Simulation summary

* bare Ru(0001) vs. methylated amorphous SiO2 standing in for SiOCH, σ(Si-CH3) = 2.8 nm⁻², σ(OH) = 1.4 nm⁻², initial uptake of (1-ethyl-1,4-cyclohexadiene)(ethylbenzene)ruthenium after the inhibitor acetic acid (100 Pa; a full layer wherever it stays), gas-phase precursor at a pressure of 10 Pa: transition-state theory on r2SCAN+rVV10 (no better than guessing on published processes) (remark: this method missed its lab check on sticking probabilities; first steps on ideal surfaces, not a film's selectivity; one patch of a glass that a learned potential made; the limits are for a further step that takes 1 s or no time; the slab may have a lower form; this approach missed its lab check on selectivity; uptake on Ru(0001) is rough; uptake on SiOCH may be too low) lower limit of log10 of the uptake rate on Ru(0001) over that on SiOCH (150 °C) -17.6, lower limit of log10 of the uptake rate on Ru(0001) over that on SiOCH (250 °C) -13.8, lower limit of log10 of the uptake rate on Ru(0001) over that on SiOCH (350 °C) -11.2, upper limit of log10 of the uptake rate on Ru(0001) over that on SiOCH (150 °C) -14.9, upper limit of log10 of the uptake rate on Ru(0001) over that on SiOCH (250 °C) -9.0, upper limit of log10 of the uptake rate on Ru(0001) over that on SiOCH (350 °C) -5.0